{"compound": "Mg2HfO4", "space_group": "C2/m", "method": "TM", "cell volume per atom [Å^3/atom]": 12.7}
{"compound": "tetragonal RhMnZr2", "space_group": "P4/mmm", "method": "r²SCAN", "cell volume per atom [Å^3/atom]": 16.8}
{"compound": "orthorhombic ZnAu3La2", "space_group": "Pmm2", "method": "GGA-PBEsol", "cell volume per atom [Å^3/atom]": 22.9}
{"compound": "monoclinic CaGe3S4", "space_group": "Pm", "system": "(010) in-plane biaxial strain of -1.2%", "method": "BEEF-vdW", "cell volume per atom [Å^3/atom]": 22.5}
{"compound": "FePd2Al3", "space_group": "P-3m1", "method": "r²SCAN", "remark": "not the ground state", "cell volume per atom [Å^3/atom]": 13.6}
{"compound": "tetragonal InZnRh2", "space_group": "P4/mmm", "method": "vdW-DF2", "cell volume per atom [Å^3/atom]": 16.7}
{"compound": "tetragonal NiRuW2", "space_group": "P4/mmm", "method": "r²SCAN", "cell volume per atom [Å^3/atom]": 13.9}
{"compound": "PdNiTe4", "space_group": "P2/m", "method": "HSE06+D3(BJ)", "cell volume per atom [Å^3/atom]": 21.9}